orthorhombic O₄ScV (space group #63); r2SCAN; electron band mass: 1.15 m₀
tetragonal FeI₄Na (space group #82); PBEsol (remark: not the ground state); electron band mass: 2.04 m₀
cubic Br₆Cs₂IrK (space group #225); rev-vdW-DF2; electron band mass: 0.59 m₀
triclinic MgO₈Sb₄ (space group #2); PBEsol+D3(BJ); electron band mass: 1.25 m₀
orthorhombic O₃SnZn (space group #38); AM05+U; electron band mass: 0.24 m₀
In2S2BrI (space group Cm); SCAN+rVV10; electron band mass: 0.24 m₀
monoclinic Mg₂O₈PbSnZn₂ (space group #12); r2SCAN; electron band mass: 0.27 m₀
monoclinic HgLi₂Se₃SiTe (space group #8); PBEsol; electron band mass: 0.15 m₀